the reaction Mo(NH)I3* → MoNI3* + H* on Mo/N-terminated β-Mo2N(001) by rev-vdW-DF2 (remark: further bonds break past the saddle) => N-H distance in the transition state (breaking bond) 1.41 Å, magnitude of the transition state's imaginary frequency (rigid slab) 1351 cm-1, net Bader charge on the adsorbate in the transition state -1.19 e, zero-point correction to the forward barrier -0.17 eV
(CH3)3CNH2* → (CH3)3CNH* + H* on Mo(110) already carrying 8.0 × 10¹⁴ Cl adatoms/cm², 1.12 nm² surface supercell by rev-vdW-DF2 (remark: the layer rearranges into a higher form than its reference, and a lower one may exist) => N-H distance in the transition state (breaking bond) 1.37 Å, magnitude of the transition state's imaginary frequency (rigid slab) 1290 cm-1, net Bader charge on the adsorbate in the transition state -0.29 e, zero-point correction to the forward barrier -0.19 eV
decomposition of NH* to H* and N* on Si-terminated HfSi(210) (b < c < a) by rev-vdW-DF2 => N-H distance in the transition state (breaking bond) 1.53 Å, magnitude of the transition state's imaginary frequency (rigid slab) 1367 cm-1, net Bader charge on the adsorbate in the transition state -1.77 e, zero-point correction to the forward barrier -0.17 eV
the reaction CH3NNH* → CH3NN* + H* on Pt(111) by rev-vdW-DF2 => N-H distance in the transition state (breaking bond) 1.34 Å, magnitude of the transition state's imaginary frequency (rigid slab) 980 cm-1, net Bader charge on the adsorbate in the transition state -0.10 e, zero-point correction to the forward barrier -0.18 eV